Simulation summary

## Ta4CuAu2 (space group Cmmm)
r2SCAN results
density: 16.69 g/cm³
mean distance to the nearest neighbour: 2.616 Å
lattice constant a: 5.167 Å
lattice constant b: 8.886 Å
lattice constant c: 5.120 Å
mean distance from the Au site to its 12 nearest neighbours: 2.816 Å